{"compound": "Mg2InSbTe2", "space_group": "P3m1", "system": "(11-20)-oriented surface", "method": "r2SCAN+rVV10", "surface energy γ [J m-2]": 0.51}